TiO2(001) (anatase, hydroxylated, terminal OH at 4.7 nm⁻²), O atom (in HO2; bonded to H and O, and to Ti of the surface; donating an H bond to O) of the adsorbed product of the step OH* + H2O2 → OOH* + H2O, areal coverage of 0.78 per square nanometer by r²SCAN ΔSCF on r²SCAN+rVV10 geometries (remark: the real surface's full reconstruction is left out; the product may have lower forms; less sure, as electrons probably drifted into a level that the hole pulls down) -> O 1s core-level binding energy (CLBE, from the surface's pre-adsorption vacuum level, aligned to one measured peak) 539.20 eV, O 1s BE shift from the substrate signal 3.55 eV, final-state contribution to the O 1s core-level shift relative to the substrate peak 1.20 eV
amorphous SiO2 with 4.1 OH per nm², surface O atom (bonded to Si, and to P of the adsorbate; 0.6 Å below the adsorbate-free surface's top heavy atom; one of 2 alike) beside the adsorbed product of the step O-H* + O-POCl2* → (O)2POCl* + HCl (earlier: POCl3 binds at O-H and loses Cl as HCl), coverage 0.69 per nm² by PBEsol ΔSCF on r²SCAN+rVV10 geometries (remark: its lab check passed, but had no case like this; one small patch, and a learned potential made the glass; the surface is metastable, as it has a lower form; the product may have lower forms) -> O 1s core-level binding energy (CLBE, from the surface's pre-adsorption vacuum level, aligned to one measured peak) 539.27 eV, O 1s BE shift from the substrate signal 1.11 eV